Simulation summary

compound	space group	system	theory	remark	result
first transition state in the aqueous cleavage of the Si-O bond of Si(CH3)2(OH)-OSiH3 (a cluster model of a low-k organosilicate) by HF with H3PO4	-	3 further explicit waters, etchant at 1 mol/L, its parts already together, associative path; at this point: Si-F forms and 2 H transfers	ωB97M-V/SMD//B3LYP-D4	-	Si-O Wiberg bond order (bond to the leaving group) 0.59; intrinsic atomic orbital charge on the central Si 1.70 e; intrinsic atomic orbital charge on the leaving O -1.04 e; Si-F Wiberg bond order (forming bond) 0.30
V_Ge near the interface of SiO₂ on strain-relaxed Si₀.₂₅Ge₀.₇₅(001)	-	in the Si₀.₂₅Ge₀.₇₅, 3.3 Å away from interface 2, site bonded to 3 germanium and 1 silicon atoms	hybrid DFT (HSE06)	one site in one model; this method missed its lab check	isotropic Ge-73 hyperfine coupling of the atom with the most spin (charge state +1) -149.5 MHz
alpha-Ge	-	C(Ge)–N(Ge) pair, total spin moment of 0 μB in the -1 charge state and 1 μB in the -2 charge state, with a metastable structure in the -1 charge state	DD-r2SCAN	it has rearranged away from the named sites; one charge is never the lowest (negative U); depends on the cell's size; other motions may carry the capture; such barriers missed their lab check, and real ones can be far lower	Marcus capture barrier (hole capture at charge -2) 0.40 eV
zinc-blende SiGe	F-43m	Cd on Si's site, an ordered alloy, charge 0, spin 1, about C3v symmetry, nucleus: Si with 4 Ge at 2.38 to 2.41 Å, 2.38 Å from the atom with the most spin, mean of 6 alike	DD-PBE0 on HSE06 geometries	the ground state is unsure; probably depends on the cell's size	net spin on the atom (in its Voronoi cell) 0.034 electrons